compound, symmetry, case, theory, remark, nuclear quadrupole coupling constant e²qQ/h of ⁶³Cu [MHz]
monoclinic HfO2, P21/c, "Ba on Hf's site next to interstitial Cu, charge +1, spin 1, about C1 symmetry, nucleus: Cu with 4 O at 1.90 to 1.93 Å and 2 Hf at 2.55 to 2.56 Å, part of the defect and with the most spin", PBEsol on HSE06 geometries, not checked against measurements, -10.5
zinc-blende GaP, F-43m, "Cu on Ga's site, charge 0, spin 1, about C3v symmetry, nucleus: Cu with 4 P at 2.27 to 2.32 Å, part of the defect and with the most spin", r2SCAN on HSE06 geometries, "not checked against measurements; sensitive to the k-mesh; rough, as it's sensitive to the k-mesh", 41.9